First-principles data

With r2SCAN, we obtain for substitutional Be in cubic W (Pm-3n, cubic) (energetically preferred site among the inequivalent ones) a q_Bader(Be) of 1.01 e, a Be site moment, m(Be) of 0 Bohr magnetons, a relaxation volume of -6.6 Å³ and a closest Be-W contact of 2.77 angstrom.
Calculations on cleavage fracture on a (100) plane decorated with Be_Cu substitutional defects in cubic Cu (Fm-3m, cubic) (Be in the uncleaved crystal, Be areal density 3.92 nm⁻², i.e. 1 per 4 primitive 2D cells, uncharged cell, interlayer spacing 1.79 Å at the cut) with r2SCAN yield a q_Bader(Be) of 1.19 e, a closest Be-Cu contact of 2.473 angstrom and a length increase ΔL perpendicular to the sheet of -0.08 angstrom.